Sr2PN (Cm, monoclinic)
functional: PET-OMAD-S (machine-learned potential)
remark: doubtful: the cell and its end members may not have kept one structure
E_mix (ref. SrN and SrP, both C2/m): 92.74 meV/atom